CCSD(T)//ωB97X-D3(BJ) run on gas-phase ion-pair formation e⁻ + SeMe(NEt2) → Se(NEt2)⁺ + CH3⁻ + e⁻ (remark: not checked against measurements) finished: thermochemical threshold energy at 0 K = 9.55 eV
B2GP-PLYP-D3(BJ)//ωB97X-D3(BJ) run on the gas-phase dissociative electron attachment e⁻ + As(OH)(OiPr)2 → As(OH)(OiPr)⁻ + OiPr (remark: not checked against measurements) finished: thermochemical threshold energy at 0 K = 2.66 eV
CCSD(T)//ωB97X-D3(BJ) run on gas-phase dissociative electron attachment e⁻ + Co(EtCp)H → Co(EtCp) + H⁻ (remark: not checked against measurements) finished: thermochemical threshold energy at 0 K = 2.26 eV
CCSD(T)//ωB97X-D3(BJ) run on the gas-phase dissociative ionization e⁻ + ZrH(NHMe)3 → ZrH(NHMe)2 + NHMe⁺ (rearranged) + 2 e⁻ (remark: not checked against measurements) finished: thermochemical threshold energy at 0 K = 10.16 eV
CCSD(T)//ωB97X-D3(BJ) run on the gas-phase dissociative electron attachment e⁻ + SbH(iPr)2 → Sb(iPr)2 + H⁻ (remark: not checked against measurements) finished: thermochemical threshold energy at 0 K = 2.10 eV
ωB97M-V//ωB97X-D3(BJ) run on the gas-phase dissociative ionization e⁻ + SiMe(NMe2)2 → SiMe(NMe2) + NMe2⁺ (rearranged) + 2 e⁻ (remark: not checked against measurements) finished: thermochemical threshold energy at 0 K = 7.86 eV
CCSD(T)//ωB97X-D3(BJ) run on the gas-phase dissociative ionization e⁻ + AlH2(NMe2) → AlH2 + NMe2⁺ (rearranged) + 2 e⁻ (remark: not checked against measurements) finished: thermochemical threshold energy at 0 K = 9.86 eV
ωB97M-V//ωB97X-D3(BJ) run on gas-phase ion-pair formation e⁻ + W(CO)5(PMe3) → W(CO)4(PMe3)⁻ + CO⁺ + e⁻ (remark: not checked against measurements) finished: thermochemical threshold energy at 0 K = 14.63 eV
CCSD(T)//ωB97X-D3(BJ) run on the gas-phase dissociative electron attachment e⁻ + GaCl2(NMe3) → GaCl2⁻ + NMe3 (remark: not checked against measurements) finished: thermochemical threshold energy at 0 K = -1.78 eV
ωB97M-V//ωB97X-D3(BJ) run on gas-phase ion-pair formation e⁻ + MnCp(CO)2(OH2) → MnCp(CO)2⁻ + H2O⁺ + e⁻ (remark: not checked against measurements; the double hybrid and the other functionals disagree) finished: thermochemical threshold energy at 0 K = 11.83 eV
CCSD(T)//ωB97X-D3(BJ) run on the gas-phase ion-pair formation e⁻ + SiMe3(nBu) → SiMe2(nBu)⁺ + CH3⁻ + e⁻ (remark: not checked against measurements) finished: thermochemical threshold energy at 0 K = 9.72 eV
B2GP-PLYP-D3(BJ)//ωB97X-D3(BJ) run on gas-phase dissociative electron attachment e⁻ + YH(NMe2)2 → YH(NMe2)⁻ + NMe2 (remark: not checked against measurements) finished: thermochemical threshold energy at 0 K = 2.99 eV
ωB97M-V//ωB97X-D3(BJ) run on gas-phase ion-pair formation e⁻ + SbCl2(OSiMe3) → SbCl(OSiMe3)⁺ + Cl⁻ + e⁻ (remark: not checked against measurements) finished: thermochemical threshold energy at 0 K = 7.39 eV
r2SCAN-D4//ωB97X-D3(BJ) run on gas-phase dissociative ionization e⁻ + Ru(NH2)(hfac)(CO)2 → Ru(hfac)(CO)2⁺ + NH2 + 2 e⁻, hfac: hexafluoroacetylacetonato (remark: not checked against measurements) finished: thermochemical threshold energy at 0 K = 10.68 eV
r2SCAN-D4//ωB97X-D3(BJ) run on gas-phase dissociative ionization e⁻ + Sc(NMe2)2(OH) → Sc(NMe2)2 + OH⁺ + 2 e⁻ (remark: not checked against measurements) finished: thermochemical threshold energy at 0 K = 18.40 eV
ωB97M-V//ωB97X-D3(BJ) run on gas-phase dissociative ionization e⁻ + NbPhF4 → NbF4⁺ + Ph + 2 e⁻ (remark: not checked against measurements) finished: thermochemical threshold energy at 0 K = 11.02 eV
PBE0-D3(BJ)//ωB97X-D3(BJ) run on gas-phase ion-pair formation e⁻ + NiMe2(cod) → NiMe(cod)⁺ + CH3⁻ + e⁻, cod: 1,5-cyclooctadiene (remark: not checked against measurements; a ground state's spin is unsure) finished: thermochemical threshold energy at 0 K = 8.11 eV
B2GP-PLYP-D3(BJ)//ωB97X-D3(BJ) run on gas-phase dissociative ionization e⁻ + Cr(CO)4(PMe3) → Cr(CO)3(PMe3)⁺ + CO + 2 e⁻ (remark: not checked against measurements; a ground state's spin is unsure) finished: thermochemical threshold energy at 0 K = 9.12 eV
PBE0-D3(BJ)//ωB97X-D3(BJ) run on gas-phase dissociative electron attachment e⁻ + Hf(iPr)(NMe2)3 → Hf(NMe2)3⁻ + iPr (remark: not checked against measurements) finished: thermochemical threshold energy at 0 K = 2.80 eV
PBE0-D3(BJ)//ωB97X-D3(BJ) run on gas-phase DEA channel MoO₂Cl₂(thf) + e⁻ → O⁻ + MoOCl₂(thf), thf: tetrahydrofuran (remark: not checked against measurements; a ground state's spin is unsure) finished: thermochemical threshold energy at 0 K = 4.02 eV
B2GP-PLYP-D3(BJ)//ωB97X-D3(BJ) run on gas-phase dissociative ionization e⁻ + TaCl4(hfac) → TaCl3(hfac) + Cl⁺ + 2 e⁻, hfac: hexafluoroacetylacetonato (remark: not checked against measurements) finished: thermochemical threshold energy at 0 K = 16.28 eV
CCSD(T)//ωB97X-D3(BJ) run on the gas-phase ion-pair formation e⁻ + Mo(NtBu)Me → Mo(NtBu)⁺ + CH3⁻ + e⁻ (remark: not checked against measurements; some of this molecule's thresholds have a large triples correction) finished: thermochemical threshold energy at 0 K = 8.74 eV
CCSD(T)//ωB97X-D3(BJ) run on formation of the WF₄(NH₂)⁺/F⁻ ion pair in electron collisions with free WF₅(NH₂) molecules (remark: not checked against measurements) finished: thermochemical threshold energy at 0 K = 9.58 eV
CCSD(T)//ωB97X-D3(BJ) run on dissociative electron attachment to gas-phase ZrCl₄(CO) producing ZrCl₄⁻ and CO (remark: not checked against measurements) finished: thermochemical threshold energy at 0 K = -1.35 eV